TiMo6(100) surface (space group Fmmm, no. 69), 4.7 Å film by DFT (PBEsol) → workfunction 3.97 eV
LaAg3Al(100) surface (space group I4mm, no. 107), 6.4 Å film by HSEsol → workfunction 3.43 eV
AuAgCuIn3 (space group C2/m), (110) surface, 4.7 Å film by DFT (r2SCAN) → workfunction 4.28 eV
CrIr2(10-10) surface (space group P-62m, no. 189), 12.4 Å film by BLYP → workfunction 4.38 eV
MoIrAl(001) surface (space group Imma, no. 74), 11.2 Å film by DFT (r2SCAN) → workfunction 5.05 eV
VIrGa(10-10) surface (space group P-62m, no. 189), 6.2 Å film by r2SCAN+rVV10 → workfunction 4.72 eV
U2RuC2(001) surface (space group I4/mmm, no. 139), 18.5 Å film by DFT (PBEsol) → workfunction 3.25 eV
MnAl3(100) surface (space group P42/mnm, no. 136), 15.5 Å film by DFT (PBEsol) → workfunction 4.11 eV